Calculated properties

crystal & symmetry & case & method & remark & result \\
\hline
CdCu$_5$O$_6$ & P3m1 & external pressure of 8 GPa & PBE & - & electronic density of states near the Fermi level (within about 0.4 eV) 0.943 states/eV per atom; spin polarisation of the electronic states near the Fermi level -6.21 %; largest local spin magnetic moment μ$_{spin}$ 0.276 μB \\
Ta$_2$NbC$_3$ & P$\bar{6}$m2 & - & WC & - & electronic density of states near the Fermi level (within about 0.4 eV) 0.446 states/eV per atom \\
ReMo3S8 & #44 & ε_biax = -1.5% in the (010) plane, all other strains zero & vdW-DF & - & electronic density of states near the Fermi level (within about 0.4 eV) 0.256 states/eV per atom; energy difference ΔE with respect to the unstrained lattice 4.811 meV/atom; average in-plane stress (σ$_{xx}$ + σ$_{yy}$)/2 (tensile > 0) -2.753 GPa \\
RuPtNi$_2$Al$_8$ & C2 & - & r2SCAN & - & electronic density of states near the Fermi level (within about 0.4 eV) 0.415 states/eV per atom \\
CuInSnO4 & Pmc21 & - & r2SCAN & doubtful & electronic density of states near the Fermi level (within about 0.4 eV) 0.107 states/eV per atom \\
Cu5NiO8 & R-3m & - & PBEsol & - & electronic density of states near the Fermi level (within about 0.4 eV) 0.916 states/eV per atom; largest local spin magnetic moment μ$_{spin}$ 0.000 μB \\
Nb$_2$WMoS$_8$ & Cm & -4.5% uniaxial strain parallel to [001] & r²SCAN+rVV10 & doubtful & electronic density of states near the Fermi level (within about 0.4 eV) 0.425 states/eV per atom \\
Fe$_3$Co$_4$Pt$_5$ & Pmmm & - & r2SCAN & - & electronic density of states near the Fermi level (within about 0.4 eV) 0.597 states/eV per atom; spin polarisation of the electronic states near the Fermi level -50.24 %; largest local spin magnetic moment μ$_{spin}$ 3.326 μB \\
Zn$_3$SeTe$_2$ & C2/m & - & LDA & - & electronic density of states near the Fermi level (within about 0.4 eV) 0.316 states/eV per atom \\
Fe3Co4Ni5 & P2/m & - & LDA & - & electronic density of states near the Fermi level (within about 0.4 eV) 1.003 states/eV per atom; spin polarisation of the electronic states near the Fermi level -30.99 %; largest local spin magnetic moment μ$_{spin}$ 2.646 μB \\
Ta6ZrSiC4 & P-6m2 & - & PBE & - & electronic density of states near the Fermi level (within about 0.4 eV) 0.538 states/eV per atom \\
W2GeSiO8 & C2/m & - & PBEsol & - & electronic density of states near the Fermi level (within about 0.4 eV) 0.310 states/eV per atom \\
Pd$_3$Rh$_3$SbBi$_5$ & Cm & +2.4% uniaxial strain parallel to [010] & LDA & - & electronic density of states near the Fermi level (within about 0.4 eV) 0.594 states/eV per atom \\
Au$_4$Ag$_2$Pd$_3$Sb$_3$ & P3m1 & - & PBE & - & electronic density of states near the Fermi level (within about 0.4 eV) 0.504 states/eV per atom \\
Ti2CN & P3m1 & - & PBEsol & - & electronic density of states near the Fermi level (within about 0.4 eV) 0.310 states/eV per atom \\
Hf$_2$TaNbC$_4$ & Imm2 & - & PBEsol & - & electronic density of states near the Fermi level (within about 0.4 eV) 0.278 states/eV per atom \\